Calculated properties

orthorhombic ordered NiGe0.5Si0.5 in Pmc2_1, no. 26, (001) biaxial strain, ε = +1.2%; GGA-PBEsol; volume 12.7 Å³ per atom
VZr2Se6 in P-3m1; rev-vdW-DF2; density 5.612 g/cm³; mean distance to the nearest neighbour 2.636 Å; lattice constant a 3.661 Å; lattice constant c 18.02 Å; mean distance from the Zr site to its 6 nearest neighbours 2.678 Å
W2Mo2Se3Te5 in P3m1, +2.25% shear strain between [1-100] and [0001]; rev-vdW-DF2; mean distance to the nearest neighbour 2.643 Å; shortest distance from Te to its first shell of neighbours 2.719 Å; longest distance from Te to its first shell of neighbours 2.733 Å
orthorhombic lead tin oxide (PbSnO3) in Amm2, no. 38; LDA; lowest optical phonon at the zone centre (negative if imaginary) -64.26 cm⁻¹
tetragonal niobium titanium nitride (Nb4TiN5) in I4/mmm, no. 139; r2SCAN+D3(BJ) (remark: doubtful); density of states within about 0.2 eV of the Fermi level 0.416 states/eV per atom
Sc2As2SeS3Te2, two-dimensional structure, lattice fixed to that of Sc2Sb2SeS3Te2; HSE; calculated smallest direct gap 1.833 eV
monoclinic Ge2SiN4 in Cc, no. 9, (001) biaxial strain, ε = -0.5%; PET-OMat-S (machine-learned potential); volume 10.9 Å³ per atom
tetragonal cadmium mercury telluride (Cd2HgTe3) in I-4m2, no. 119, (001) biaxial strain, ε = -0.8%; r²SCAN; energy relative to the unstrained cell 0.634 meV/atom; mean in-plane stress, positive in tension -0.320 GPa
trigonal FePO4; HSE (remark: not the ground state); magnetic moment 0.83 μB per atom
monoclinic tantalum indium arsenide (TaInAs) in C2, no. 5; PET-OMat-S (machine-learned potential); bulk modulus 92 GPa
chalcopyrite CuTlSe2; HSE; calculated band gap 0.00 eV
tetragonal silver scandium selenide (AgScSe2) in P4/mmm, no. 123; PW91; formation energy -0.96 eV per atom